Calculations on the (1 0 0) orthorhombic PtSi surface (Pnma, No. 62) (5.6 Å film) with PBEsol yield an E_surf of 1.75 J/m^2.

With r²SCAN, we obtain for the (0 0 1) monoclinic HfO2 surface (13.2 Å film) an E_surf of 1.72 J/m^2.

With PBE+D3(BJ), we obtain for the (11-20) GeSiCSn surface (P3m1, No. 156) (7.4 Å film) (remark: doubtful: it includes the strain energy of another functional's geometry) an E_surf of 1.02 J/m^2.

Calculations on the (11-20) BaPbSSe surface (R3m, No. 160) (9.0 Å film) with WC (remark: doubtful: it includes the strain energy of another functional's geometry) yield an E_surf of 0.54 J/m^2.

With r²SCAN, we obtain for the (0 1 0) PbCl2-type BaCl2 surface (4.7 Å film) an E_surf of 0.21 J/m^2.

When Al (Fm-3m) is measured, the mean surface energy is 1.14 J/m² (at 23-32% of melting temperature, possibly oxidized surface, void annealing). With PET-OMAD-S (machine-learned potential), we obtain for the (1 1 1) Al surface (9.2 Å film) an E_surf of 0.95 J/m^2.

With SevenNet-0 (machine-learned potential), we obtain for the (0 1 0) ScCu3In2O6 surface (C2/m, No. 12) (14.8 Å film) an E_surf of 0.73 J/m^2.

With PBE, we obtain for the (11-20) Na3YCl6 surface (R-3, No. 148) (7.0 Å film) (remark: doubtful: it includes the strain energy of another functional's geometry) an E_surf of 0.27 J/m^2.

Calculations on the (1 1 0) W2Mo5 surface (C2/m, No. 12) (4.3 Å film) with SevenNet-l3i5 (machine-learned potential) yield an E_surf of 2.98 J/m^2.

Calculations on the (1 0 0) TaNbCN surface (Pmm2, No. 25) (7.8 Å film) with r²SCAN (remark: doubtful: it includes the strain energy of another functional's geometry) yield an E_surf of 2.80 J/m^2.

With PET-OMat-S (machine-learned potential), we obtain for the (11-20) PdNi2 surface (P-3m1, No. 164) (6.5 Å film) an E_surf of 1.86 J/m^2.

With PET-OMat-S (machine-learned potential), we obtain for the (11-20) Ga3AlAs4 surface (P3m1, No. 156) (10.0 Å film) an E_surf of 0.52 J/m^2.

Calculations on the (010) surface of Al4P3As (Cm) (9.8 Å film) with PET-MAD-S 1.6 (machine-learned potential) yield an E_surf of 0.95 J/m^2.

Calculations on the (1 0 1) Th2Cu surface (I4/mcm, No. 140) (4.4 Å film) with r2SCAN+D3(BJ) (remark: doubtful: it includes the strain energy of another functional's geometry) yield an E_surf of 1.47 J/m^2.

With PET-OMAD-S (machine-learned potential), we obtain for the (11-20) GaAl3N3P surface (P3m1, No. 156) (6.6 Å film) an E_surf of 1.10 J/m^2.

Calculations on the (0 0 1) AlSc2N3 surface (I4/mmm, No. 139) (13.1 Å film) with MACE-MPA-0 (machine-learned potential) yield an E_surf of 1.10 J/m^2.

Experimentally, GaAs (F-43m) has a surface energy of 0.76 J/m² ((110) face, fracture surface energy). With PBEsol+D3, we obtain for the (0001) GaAs surface (R-3m, No. 166) (6.7 Å film) (remark: doubtful: it includes the strain energy of another functional's geometry) an E_surf of 1.08 J/m^2.

With r²SCAN, we obtain for the (0 1 0) HfTiO4 surface (P21/m, No. 11) (3.8 Å film) (remark: doubtful: it includes the strain energy of another functional's geometry) an E_surf of 0.56 J/m^2.

With RPBE, we obtain for the (1 1 0) zinc-blende CdSe surface (4.3 Å film) (remark: doubtful: it includes the strain energy of another functional's geometry) an E_surf of 0.11 J/m^2.

Calculations on the (11-20) surface of Si2CGe (R3m) (10.0 Å film) with PBEsol (remark: doubtful: the cells may differ in a second way, such as a distortion that only some of them made, so their differences needn't come from the stated change) yield an E_surf of 0.55 J/m^2.

With rSCAN, we obtain for the (1 0 0) GaB2N3 surface (Imm2, No. 44) (4.1 Å film) (remark: doubtful: it includes the strain energy of another functional's geometry) an E_surf of 2.04 J/m^2.

With PBE, we obtain for the (0001) hexagonal Na3Sb surface (9.5 Å film) (remark: doubtful: it includes the strain energy of another functional's geometry) an E_surf of 0.25 J/m^2.

Calculations on the (110) surface of ScCoTe (F-43m) (8.4 Å film) with PBEsol yield an E_surf of 1.39 J/m^2.

Calculations on the (11-20) TaN surface (P-6m2, No. 187) (8.7 Å film) with r²SCAN (remark: doubtful: it includes the strain energy of another functional's geometry) yield an E_surf of 3.50 J/m^2.

With PET-MAD-S 1.6+D3(BJ) (machine-learned potential), we obtain for the (11-20) InGa2As2Sb surface (P3m1, No. 156) (8.5 Å film) an E_surf of 0.58 J/m^2.

Calculations on the (100) surface of Al3As2Sb (I-4m2) (6.3 Å film) with SevenNet-l3i5 (machine-learned potential) yield an E_surf of 0.57 J/m^2.

With LDA, we obtain for the (1 1 0) MnZn surface (Pm-3m, No. 221) (8.3 Å film) (remark: doubtful: it includes the strain energy of another functional's geometry) an E_surf of 2.16 J/m^2.

With PET-OMat-S (machine-learned potential), we obtain for the (11-20) surface of RuPt (P-6m2) (6.8 Å film) an E_surf of 2.32 J/m^2.

With EAM (force field), we obtain for the (1 0 0) D0a MoNi3 surface (6.4 Å film) an E_surf of 1.60 J/m^2.

Calculations on the (11-20) surface of ZnSiN2 (R3m) (7.7 Å film) with PBE yield an E_surf of 0.99 J/m^2.

When MgO (Fm-3m) is measured, the surface energy is 1.2 J/m² (experimental). Calculations on the (11-20) h-BN-type MgO surface (8.7 Å film) with rigid-ion Morse (force field) yield an E_surf of 1.17 J/m^2.

Calculations on the (11-20) Al2NP surface (P3m1, No. 156) (6.9 Å film) with PET-OMat-S (machine-learned potential) yield an E_surf of 0.38 J/m^2.